Within r2SCAN+rVV10, Mo(NtBu)2(NMe2)2 adsorbed on bare W(110) (coverage 0.67 × 10¹⁴ cm⁻², molecular state) (remark: this method missed its lab check; partly dissociated, with a bond stretched by over 18%; at best metastable, as a reacted form is lower in r2SCAN+rVV10) is found to have an adsorption energy (negative if bound) of -5.11 eV.
Within RPBE//rev-vdW-DF2, Al(CH3CH(CH2)CH3)Br2 on the Al-terminated Al3Ta(110) surface (remark: the same calculation in rev-vdW-DF2 missed its lab check) is found to have an adsorption energy E_ads (negative = bound) of -0.98 eV and a formation energy referenced to solid Al and gas-phase HBr, CH4 and H2 of 0.07 eV.
Within RPA@PBEsol//r2SCAN+rVV10, NH2/Ir(111), clean surface (coverage 0.98 × 10¹⁴ cm⁻², molecular state) is found to have an adsorption energy (negative if bound) of -2.73 eV.
Within RPBE-D3//r2SCAN+rVV10, Mo(NMe2)4 adsorbed on amorphous Si2N2O with 1.7 NH2, 3.4 OH and 3.4 NH per nm² (coverage 0.85 × 10¹⁴ cm⁻², molecular state) (remark: not checked against measurements; one small patch, and a learned potential made the glass; the surface is metastable, as it has a lower form) is found to have an adsorption energy (negative if bound) of -0.83 eV.
H2 on Si-terminated CoSi2(111) with 13.5 preadsorbed Si atoms per nm² (periodic surface cell of 1.12 square nanometres) was studied in optB88-vdW//rev-vdW-DF2 (remark: the same calculation in rev-vdW-DF2 missed its lab check on clean surfaces), where its adsorption energy E_ads (negative = bound) equals -0.09 eV and its shift in adsorption energy vs. the clean surface (positive if weaker) equals -0.03 eV.
hexafluorobutadiene adsorbed on AlN(0001), with NH2 on three in four of the top Al atoms and NH3 on the rest (coverage 1.00 × 10¹⁴ cm⁻², molecular state) was studied in HSE06-D3//r2SCAN+rVV10 (remark: not checked against measurements; the slab has an unscreened polarization field; at best metastable, as a reacted form is lower in r2SCAN+rVV10), where its adsorption energy (negative if bound) equals -0.37 eV.
MeCHO adsorbed on amorphous SiO2 with 4.1 F per nm² (coverage 0.69 × 10¹⁴ cm⁻², molecular state) was studied in rev-vdW-DF2//r2SCAN+rVV10 (remark: not checked against measurements; one small patch, and a learned potential made the glass; the surface is metastable, as it has a lower form; at best metastable, as a reacted form is lower in r2SCAN+rVV10), where its adsorption energy (negative if bound) equals -0.42 eV.
acetic acid adsorbed on hydroxylated monoclinic HfO2(001), with 7.6 bridging OH per nm² (coverage 0.95 × 10¹⁴ cm⁻², molecular state) was studied in RPA+rSE@PBEsol//r2SCAN+rVV10 (remark: not checked against measurements; at best metastable, as a reacted form is lower in r2SCAN+rVV10), where its adsorption energy (negative if bound) equals -1.33 eV.
Within RPA+rSE@PBEsol//r2SCAN+rVV10, RuCp2 adsorbed on hydroxylated monoclinic ZrO2(-111), with 4.5 bridging OH per nm² (coverage 0.75 × 10¹⁴ cm⁻², molecular state) (remark: not checked against measurements) is found to have an adsorption energy (negative if bound) of -0.82 eV.
SiMe3(OMe) adsorbed on hydroxylated α-Al2O3(0001), with 15.3 bridging OH per nm² (coverage 0.73 per nm², intact) was studied in HSE06-D3//r2SCAN+rVV10 (remark: not checked against measurements), where its adsorption energy (negative if bound) equals -0.80 eV.
Within r2SCAN+rVV10, Hf(NEtMe)4 adsorbed on Si0.5Ge0.5(100)-(2×1), with one H on each dimer atom (coverage 0.41 × 10¹⁴ cm⁻², molecular state) (remark: not checked against measurements; one random arrangement of the alloy) is found to have an adsorption energy (negative if bound) of -0.74 eV.
PF3(ads) on NiSi(111) with Ni/Si termination was studied in optB88-vdW//rev-vdW-DF2 (remark: the same calculation in rev-vdW-DF2 missed its lab check), where its adsorption energy E_ads (negative = bound) equals -0.81 eV and its ΔEf (vs. HF(g), PH3(g), H2(g)) equals -2.35 eV.